Simulation summary

Within RPBE on r2SCAN geometries, Cr migration by the interstitial mechanism in RuSi (Pm-3m) (remark: not checked against measurements) is found to have a solution energy at the highest saddle (against bulk Cr) of 6.37 eV and an energy of the true interstitial above the lowest form, where it takes a host atom's site of 0.00 eV.